First-principles data

## amorphous SiO2 after drying, with 1.4 free OH/nm² and exposed, strained Si centers, Si atom (in C8H11O2Si; bonded to 2 O and C, and to O of the surface) of reacted SiPh(OMe)3 (split into C8H11O2Si (on O) and CH3O (on Si)), surface coverage 0.69 nm⁻²
HSE06 ΔSCF on r²SCAN+rVV10 geometries results
remark: not checked against measurements; one small patch, and a learned potential made the glass; the surface is metastable, as it has a lower form; other products may be lower
core-level Si 2p3/2 binding-energy shift (relative to Si bonded to 3 O and C in gaseous SiPh(OMe)3): -0.37 eV